ZnAl2SnO6 (R3), Ge substituting for Sn, 1 in 4; HISS; computed max. energy gap near EF: 6.155 eV; computed gap between the highest occupied and lowest unoccupied levels: 6.155 eV